{"compound": "Hf2ZrS4Se2", "space_group": "Cm, no. 8", "method": "rVV10", "remark": "doubtful", "CBM effective mass [m_e]": 0.58}
{"compound": "ScInS3", "space_group": "P21/m, no. 11", "system": "freestanding sheet, layer count 2", "method": "LDA", "CBM effective mass [m_e]": 0.65}
{"compound": "H3OBr", "space_group": "R3m, no. 160", "system": "freestanding sheet, layer count 3", "method": "r2SCAN+D3(BJ)", "CBM effective mass [m_e]": 0.47}
{"compound": "1T-HfS2", "space_group": "P-3m1", "system": "sheet, 2 layers", "method": "r2SCAN+D3(BJ)", "CBM effective mass [m_e]": 0.46}
{"compound": "Ga2BN2As", "space_group": "Imm2, no. 44", "method": "HSE06", "remark": "doubtful", "CBM effective mass [m_e]": 0.32}
{"compound": "Y2O2BrI", "space_group": "P4mm, no. 99", "system": "freestanding sheet, layer count 2", "method": "rVV10", "CBM effective mass [m_e]": 0.40}
{"compound": "CaPb2O5", "space_group": "P-1, no. 2", "method": "LDA+U", "CBM effective mass [m_e]": 0.30}
{"compound": "Zn3SSe2", "space_group": "Cc, no. 9", "method": "vdW-DF-cx", "CBM effective mass [m_e]": 0.12}
{"compound": "LiAgAl2Se4", "space_group": "I-4, no. 82", "method": "vdW-DF-cx", "CBM effective mass [m_e]": 0.19}
{"compound": "AgBSe2", "space_group": "P-1, no. 2", "system": "freestanding sheet, layer count 1", "method": "r2SCAN+rVV10", "CBM effective mass [m_e]": 0.56}
{"compound": "PbBi2TeSe3", "space_group": "P2/m, no. 10", "method": "r2SCAN+rVV10", "CBM effective mass [m_e]": 0.15}
{"compound": "CuBSSe", "space_group": "Cc, no. 9", "method": "PBEsol", "CBM effective mass [m_e]": 0.43}
{"compound": "CaPS3", "space_group": "R-3, no. 148", "system": "freestanding sheet, layer count 3", "method": "rVV10", "CBM effective mass [m_e]": 0.78}
{"compound": "Bi2O2BrI", "space_group": "P4mm", "system": "sheet, 2 layers", "method": "HSE06+D3(BJ)", "CBM effective mass [m_e]": 0.23}
{"compound": "SrPb3Ti2O8", "space_group": "Amm2", "method": "r2SCAN", "remark": "doubtful", "CBM effective mass [m_e]": 0.70}
{"compound": "CsRbAg6S4", "space_group": "C2/m", "method": "r2SCAN", "CBM effective mass [m_e]": 0.46}
{"compound": "CaMgS2", "space_group": "Cmcm, no. 63", "method": "PBEsol", "CBM effective mass [m_e]": 0.56}
{"compound": "Pb2SnSTe2", "space_group": "P3m1", "method": "LDA", "CBM effective mass [m_e]": 0.14}
{"compound": "Cs2Te3", "space_group": "Immm, no. 71", "method": "LDA", "CBM effective mass [m_e]": 0.22}
{"compound": "GaS2", "space_group": "P-1, no. 2", "system": "freestanding sheet, layer count 2", "method": "vdW-DF-cx", "CBM effective mass [m_e]": 0.36}
{"compound": "Mg2Zn3S2O3", "space_group": "P1, no. 1", "method": "r2SCAN+D3(BJ)-ATM", "CBM effective mass [m_e]": 0.25}
{"compound": "Mg6Te5Se", "space_group": "C2/m, no. 12", "method": "vdW-DF-cx", "remark": "doubtful", "CBM effective mass [m_e]": 0.23}
{"compound": "NaHClBr", "space_group": "Cm, no. 8", "method": "PBEsol+D3(BJ)", "CBM effective mass [m_e]": 0.81}
{"compound": "Ba2MnCrP4O14", "space_group": "P1", "method": "PBEsol", "remark": "doubtful", "CBM effective mass [m_e]": 2.48}